First-principles data

diamond cubic silicon, hafnium interstitial (Hf_i), charge +1, spin 3/2, about Td symmetry, nucleus: Si with 4 Si at 2.34 to 2.46 Å and 1 Hf at 2.80 Å, 2.8 Å from the atom with the most spin, mean of 6 alike by r²SCAN on HSE06 geometries (remark: the isotropic part lacks core polarization) → ²⁹Si isotropic hyperfine coupling constant -2.44 MHz, A_dip(²⁹Si) (A∥ = A_iso + 2A_dip) -4.12 MHz